First-principles data

crystal & system & method & remark & site-projected s spin magnetisation (PAW sphere) [electrons] & n_p↑ − n_p↓ within the atomic PAW sphere [electrons] & local d spin magnetization in the PAW sphere [electrons] \\
\hline
amorphous InGaZnO4 of low density (5.24 g/cm³) & In atom (neighbours O at 2.06, 2.13, 2.18, 2.19, 2.26 and 2.46 Å; nearest metal Zn at 2.97 Å; 5.59 Å from the defect) at an O vacancy (charge +1; the missing O was bonded to 2 In and 1 Ga; nearest metals In at 1.9 Å, In at 2.0 Å, Ga at 2.1 Å, Ga at 2.9 Å and In at 3.5 Å) & LAK on r2SCAN geometries & a learned potential made the glass; this form is never the stable one in HSE06 & 0.003 & 0.002 & 0.001 \\